Computed values

We ran r2SCAN on AgBi2Li2Sc (Cm) (remark: doubtful: it includes the strain energy of another functional's geometry) and found that its mixing energy relative to Li3ScBi2 and Ag3ScBi2 in the P-3m1 structure is -14.03 meV atom⁻¹.
We ran vdW-DF-C09 on a S_I center in CaI6Mn2 (P-31m) (1 in 18) and found that its computed largest energy gap near the Fermi level is 0.911 eV and its computed energy gap between occupied and unoccupied states is 0.000 eV.
We ran PBEsol on a neutral Vac_O center (next to 1 Ge and 2 Hf) in GeHf2O8Sn (C2/m) (36-atom cell) and found that its computed largest energy gap near the Fermi level is 1.676 eV and its computed energy gap between occupied and unoccupied states is 1.676 eV.
When AuV8 (101) (I4/mmm) (11.6 Å film) is calculated with r2SCAN+D3(BJ)-ATM, the workfunction is 3.74 eV.
We ran r2SCAN on O3TiW (100) (C2/m) (10.4 Å film) and found that its average distance from each atom to its closest neighbor is 1.973 Å, its slab thickness between the outermost nuclei is 10.11 Å and its shortest interatomic contact is 1.788 Å.
When GeTe4Zn2 (101) (I-42m) (5.3 Å film) is calculated with WC (remark: doubtful: it includes the strain energy of another functional's geometry), the surface energy per unit area is 0.30 J m-2.
When Mn substituting for Sn in chalcopyrite ZnSnAs2 (I-42d) (1 in 10) is calculated with r2SCAN (remark: doubtful: the moment doesn't fit the electron count, so bands are partly filled on this k-mesh), the total magnetic moment per cell is 3.154 Bohr magnetons and the maximum local spin moment is 3.600 Bohr magnetons.
We ran r2SCAN+rVV10 on MgTi5 (11-20) (P-6m2) (8.8 Å film) and found that its near-Fermi-level density of states (DOS, window half-width ≈ 0.2 eV) is 1.046 states/eV per atom.